Simulation summary

Q: What does DFT-HSE06 give for As substituting for Fe in L12 FePd3 (Pm-3m) (1 in 8) (remark: doubtful)?
A: The substitutional energy is 0.10 eV.

Task: estimate the r2SCAN+rVV10 result for a neutral Cr vacancy in Ti2Cr2CN3 (R-3m) (32-atom cell, from the pure elements).
Answer: formation enthalpy 2.43 eV

Q: What does DFT-PBEsol give for a platinum atom occupying a cobalt lattice site (Pt_Co) (site 5 of 5) in Fe2Co5Ni3 (P3m1) (Pt doping level: 20%)?
A: The average DOS within approximately ±0.4 eV of the Fermi level is 1.380 states/eV per atom, the spin polarization P close to the Fermi level is -42.66 %, the total spin magnetic moment of the cell is 13.49 Bohr magnetons and the largest on-site spin moment is 2.448 Bohr magnetons.

Task: estimate the rev-vdW-DF2 result for a copper atom occupying a gold lattice site (Cu_Au) in Pd2AuSe3 (P-3m1) (1 of 6 replaced).
Answer: average DOS within approximately ±0.4 eV of the Fermi level 0.378 states/eV per atom

Q: What does HSE06+D3(BJ) give for a sheet of HfZrVS6 (Cm) (1 layer)?
A: The magnetization M is 0.11 μB/atom.

Task: estimate the MS0 result for K2HfTiS4 (P2/m).
Answer: average DOS within approximately ±0.4 eV of the Fermi level 0.537 states/eV per atom

Task: estimate the DFT-PBEsol result for a (0 0 1)-oriented LaPd2Au surface (Pmma) (t_film = 6.8 Å).
Answer: workfunction 3.83 eV

Task: estimate the PET-OMat-S (machine-learned potential) result for the (11-20) surface of Pb5STe4 (R-3m) (6.7 Å film).
Answer: specific surface energy 0.41 J m-2

Task: estimate the DFT-PBEsol result for the neutral molybdenum vacancy (V_Mo) in WMo3 (Pm-3n) (calculated in a cell of 32 atoms).
Answer: average DOS within approximately ±0.4 eV of the Fermi level 0.693 states/eV per atom

Q: What does DFT-HSE06 give for Al substituting for Mo in Ba2MoCrO6 (Fm-3m) (1 in 4)?
A: The average DOS within approximately ±0.4 eV of the Fermi level is 0.068 states/eV per atom, the spin polarization P close to the Fermi level is -99.13 %, the total spin magnetic moment of the cell is 11 Bohr magnetons and the largest on-site spin moment is 2.537 Bohr magnetons.

Task: estimate the HISS result for a (1 0 0)-oriented SrAuZn3 surface (I4mm) (t_film = 8.5 Å).
Answer: average DOS within approximately ±0.2 eV of the Fermi level 0.453 states/eV per atom

Q: What does DFT (LDA) give for a (11-20)-oriented CaZrNi2Sb2 surface (R3m) (t_film = 8.7 Å)?
A: The conduction band minimum below the vacuum level is 3.81 eV.